{"formula": "Sb on Ru's site in amorphous Ru50Ta50", "case": "mean over sites", "xc": "PBEsol on r²SCAN geometries", "remark": "the same calculation in r2SCAN missed its lab check; a learned potential made the glass; only 1 site gave a value; sites were chosen for an easy hop of the host's atom", "vacancy-hop activation energy relative to Ru self-diffusion (migration barrier difference minus binding energy) [eV]": -0.78}
{"formula": "Li at an Ru site in a-Ru50Ti50", "case": "arithmetic mean over sites", "xc": "PBEsol on r²SCAN geometries", "remark": "the same calculation in r2SCAN missed its lab check; a learned potential made the glass; only 2 sites gave a value; sites were chosen for an easy hop of the host's atom", "vacancy-hop activation energy relative to Ru self-diffusion (migration barrier difference minus binding energy) [eV]": -0.08}